TiAl2Si in I-4m2, no. 119 by PBE -> modulus of rigidity 89 GPa, modulus of elasticity in tension 213 GPa
Bi2Cd2Zr3S11 in P-3m1, no. 164 by r2SCAN+rVV10 -> modulus of rigidity 23 GPa, modulus of elasticity in tension 57 GPa
Ir2Si in Fm-3m, no. 225 by r²SCAN -> modulus of rigidity 68 GPa, modulus of elasticity in tension 189 GPa
Rh4PbBiSb2 in Pm by r²SCAN -> modulus of rigidity 47 GPa, modulus of elasticity in tension 124 GPa
CaHo2S4 in I-42d, no. 122, non-spin-polarized by PBE -> modulus of rigidity 37 GPa, modulus of elasticity in tension 93 GPa
ScCr2Al4 in I4/mmm, no. 139, non-spin-polarized by r²SCAN -> modulus of rigidity 94 GPa, modulus of elasticity in tension 230 GPa
Ni2CuIn4Ga in R-3m, no. 166, non-spin-polarized by r²SCAN -> modulus of rigidity 46 GPa, modulus of elasticity in tension 119 GPa
Rb2Pb2O3 in I213 by r2SCAN+rVV10 -> modulus of rigidity 14 GPa, modulus of elasticity in tension 35 GPa
TaOsSi in Pnma by r²SCAN -> modulus of rigidity 124.8 GPa, modulus of elasticity in tension 326 GPa
CsHg2Br5 in P21/m, no. 11 by r2SCAN+rVV10 -> modulus of rigidity 6 GPa, modulus of elasticity in tension 17 GPa
Zr3Be4Te in P-6m2, no. 187 by r²SCAN -> modulus of rigidity 84.8 GPa, modulus of elasticity in tension 204 GPa
YbZrO3 in R-3, no. 148 by r²SCAN -> modulus of rigidity 60 GPa, modulus of elasticity in tension 158 GPa